DFT results

Compound, Symmetry, Case, Theory, Remark, Result
Au, Fm-3m, -, DFT (PBE), doubtful, density of electronic states g(E) within roughly 0.4 eV on either side of the Fermi level 0.353 states/eV per atom
B2 RuAl, Pm-3m, "neutral Ru-on-Al antisite, 32-atom cell", TPSS, -, density of electronic states g(E) within roughly 0.4 eV on either side of the Fermi level 0.810 states/eV per atom
AlBSb2, "R3m, No. 160", "boron-site silicon (Si_{B}), 1 out of 7", revTPSS, -, density of electronic states g(E) within roughly 0.4 eV on either side of the Fermi level 0.168 states/eV per atom
Re2Mo2S5Se3, Pm, -, r2SCAN+rVV10, -, density of electronic states g(E) within roughly 0.4 eV on either side of the Fermi level 0.401 states/eV per atom
Sc4COCl4, -, "neutral carbon on the chlorine site (C_{Cl}) (site 1 of 2) in a sheet, supercell size: 20 atoms", PW91, doubtful, density of electronic states g(E) within roughly 0.4 eV on either side of the Fermi level 0.181 states/eV per atom
TiNbN2, Pmm2, -, WC, -, density of electronic states g(E) within roughly 0.4 eV on either side of the Fermi level 0.558 states/eV per atom
TaW, "Cmmm, No. 65", -, AM05+SOC, -, density of electronic states g(E) within roughly 0.4 eV on either side of the Fermi level 0.708 states/eV per atom
Be4CuZn, F-43m, -, PBE+D3, -, density of electronic states g(E) within roughly 0.4 eV on either side of the Fermi level 0.166 states/eV per atom
Rh2CoNiTi3Al, "Amm2, No. 38", -, DFT (PBEsol), -, density of electronic states g(E) within roughly 0.4 eV on either side of the Fermi level 1.020 states/eV per atom; degree of spin polarisation around E_F 7.83 %; excess enthalpy over a mechanical mixture of P4/mmm Rh2CoNiAl4 and P4/mmm Rh2CoNiTi4 -8.042 meV atom⁻¹
LiMgPdSn-type VFeCoSi, -, -, PW91, -, density of electronic states g(E) within roughly 0.4 eV on either side of the Fermi level 0.619 states/eV per atom; degree of spin polarisation around E_F 66.99 %; highest spin magnetic moment among all atomic sites 1.041 μB
SrNbRu2Si2, "P4mm, No. 99", -, DFT (PBEsol), -, density of electronic states g(E) within roughly 0.4 eV on either side of the Fermi level 0.786 states/eV per atom
tetragonal BaFe2As2, "I4/mmm, No. 139", -, DFT-LDA, -, density of electronic states g(E) within roughly 0.4 eV on either side of the Fermi level 0.745 states/eV per atom
VMo3Te8, "Pm, No. 6", -, vdW-DF-cx, -, density of electronic states g(E) within roughly 0.4 eV on either side of the Fermi level 0.411 states/eV per atom
NbS2, "P63/mmc, No. 194", -, DFT (PBE), doubtful, density of electronic states g(E) within roughly 0.4 eV on either side of the Fermi level 0.681 states/eV per atom
LiHg3, P63/mmc, under +1.2% of biaxial strain in the (0001) plane, DFT (PBEsol), -, density of electronic states g(E) within roughly 0.4 eV on either side of the Fermi level 0.283 states/eV per atom
FePtPdNi, Pmmm, -, DFT (PBE), -, density of electronic states g(E) within roughly 0.4 eV on either side of the Fermi level 0.951 states/eV per atom; degree of spin polarisation around E_F -53.83 %; highest spin magnetic moment among all atomic sites 3.185 μB